DFT results

1. the reaction CH3CH(CH3)OH* → CH3C(CH3)OH* + H* on Rh(111) precovered with 1.9 acac per nm², 1.57 nm² cell, acac: acetylacetonate: harmonic transition-state theory on r2SCAN+rVV10//rev-vdW-DF2 (remark: the same calculation in rev-vdW-DF2 missed its lab check on clean surfaces' barriers; the barrier may be too high, as the path starts above the reactants' lowest state; any barrier to entering the layer is left out; the slab's lower magnetic state isn't used; may be too fast, as any rise to the separated fragments isn't counted) log10 of the reaction probability per collision from the gas (300 °C, if the layer doesn't block it) -2.3
2. the reaction NH3* → NH2* + H* on Mo(321) precovered with 3.0 (CH3)3CN per nm², 1.67 nm² cell: harmonic transition-state theory on r2SCAN+rVV10//rev-vdW-DF2 (remark: the same calculation in rev-vdW-DF2 missed its lab check on clean surfaces' barriers; the layer has a lower arrangement that the search missed; counts from the reactant's rearranged layer; the top may be too high, as its layer is in a higher form than the reactant's; the search may have missed a lower arrangement of the layer; any barrier to entering the layer is left out) log10 of the reaction probability per collision from the gas (300 °C, if the layer doesn't block it) 0.0
3. the reaction (CH3)2NNH2* → N(CH3)2* + NH2* on Ru(0001) precovered with 1.3 dmpd per nm², 1.59 nm² cell, dmpd: 2,4-dimethylpentadienyl: harmonic transition-state theory on r2SCAN+rVV10//rev-vdW-DF2 (remark: the same calculation in rev-vdW-DF2 missed its lab check on clean surfaces' barriers; any barrier to entering the layer is left out; may be too fast, as any rise to the separated fragments isn't counted) log10 of the reaction probability per collision from the gas (300 °C, if the layer doesn't block it) 0.0
4. reaction Ir(EtCp)(chd)* → Ir(cyclo[C(CH2CH2)CHCHCHCH])(chd)* + H* on Ir(100), chd: 1,3-cyclohexadiene: harmonic transition-state theory on rev-vdW-DF2 (remark: this method missed its lab check on barriers) log10 of the reaction probability per collision from the gas (300 °C) 0.0
5. elementary step SiCl4* → SiCl3* + Cl* on CoSi(100) (Co/Si termination, PF3 precoverage 3.4 nm⁻²), surface cell area 1.17 nm²: harmonic transition-state theory on rev-vdW-DF2 (remark: this method missed its lab check on clean surfaces' barriers; any barrier to entering the layer is left out; DFT didn't follow the whole path; may be too fast, as any rise to the separated fragments isn't counted) log10 of the reaction probability per collision from the gas (300 °C, if the layer doesn't block it) -2.7
6. elementary step SiH3N(CH3)2* → SiH2N(CH3)2* + H* on the Si termination of Mo3Si(110) at 17.7 nm⁻² Mo precoverage, surface cell area 1.35 nm²: harmonic transition-state theory on optB88-vdW//rev-vdW-DF2 (remark: the same calculation in rev-vdW-DF2 missed its lab check on clean surfaces' barriers; the saddle is mainly another motion than the bond's breaking; may be too fast, as any rise to the separated fragments isn't counted) log10 of the reaction probability per collision from the gas (300 °C) 0.0